Calculations on the band of the Si-O stretch of OH bonded to Si (the lower in wavenumber of 2 such; one mode per cell) at the reacting site after the step Mg-O-H* + Hf(NMe2)4 → Mg-O-Hf(NMe2)3* + HNMe2 (earlier: MgCp2 binds at O-H and loses Cp as CpH, then H2O replaces the grafted group's Cp with OH, releasing CpH) on (101) surface of α-cristobalite SiO2 with 4.9 Q³ silanols/nm² (cell area 1.6 nm²) with PBEsol (remark: not checked against measurements; the product may have lower forms; rough, from few k-points) yield an infrared intensity (per cell, summed over both in-plane directions) of 120 km/mol.
With HSE06, we obtain for F_Se in orthorhombic diantimony triselenide (Pnma, no. 62) (at the 4c position, 3 × Sb at ⟨d⟩ = 2.87 Å) (remark: a further charge may be stable; this method missed its lab check) a highest stable charge of 1 e and a lowest stable charge of -1 e.
Calculations on the band of the symmetric Hf-O stretch of OH bonded to two Hf (mixed with the bend of OH bonded to two Hf; one mode per cell) at the reacting site after the step OH* + MeSO3H → O3SMe* + H2O on hydroxylated m-HfO2(-111) surface (OH coverage: 2.3 nm⁻² terminal, 2.3 nm⁻² bridging) (cell area 1.3 nm²) with r2SCAN+rVV10 (remark: such values missed their lab check in r2SCAN+rVV10; the product may have lower forms; less sure, as it couples to atoms that were held) yield a harmonic wavenumber of 443 cm-1.
With ωB97M-V//ωB97X-D3(BJ), we obtain for gaseous V(vinyl)4 (name: tetravinylvanadium) a V 3d share of the orbital emptied by vertical ionization of 93 % and a root-mean-square radius of the orbital emptied by vertical ionization of 1.1 Å.
With PBEsol on HSE06 geometries, we obtain for Nb_Zr–Sr_Zr in monoclinic zirconium(IV) oxide (charge 0, spin 1/2, about C1 symmetry, nucleus: Zr with 7 O at 2.04 to 2.32 Å, 3.91 Å from the atom with the most spin) (remark: this charge is never the stable one) a net spin on the atom (in its Voronoi cell) of 0.007 electrons.
With detailed balance with unit sticking on rev-vdW-DF2, we obtain for Al(CH3CH(CH2)CH3)Cl2 adsorbed on Al-terminated Ni2Al3(10-11) (remark: this method missed its lab check on binding energies) a log10 of the desorption rate constant in s⁻¹ (200 °C) of -7.9, a log10 of the desorption rate constant in s⁻¹ (300 °C) of -3.4 and a log10 of the desorption rate constant in s⁻¹ (400 °C) of -0.3.
Calculations on the reaction HI(g) → I(surface) + 1/2 H2(g) on initially bare Si(100), with buckled dimers (p(2×2)), after adsorbing 3.4 I per nm² (1.18 nm² cell) with r2SCAN+rVV10 (remark: this method missed its lab check on metals) yield a mean reaction energy (from zero up to this coverage) of -1.99 eV.
With r2SCAN+rVV10, we obtain for wurtzite GaN with Mg on 6.25% of the cation sites and Mo on 2.08% of the cation sites (stress-free, one quasi-random Ga44Mg3MoN48 cell, uniform polarization reversal through the layered hexagonal structure) (remark: not checked against measurements) a switching barrier of 411.8 meV per formula unit, an energy of the reversed state relative to the start, with the dopants left in place of -3.2 meV per formula unit and a spontaneous polarization (half the charge switched along c) of 132.5 μC/cm².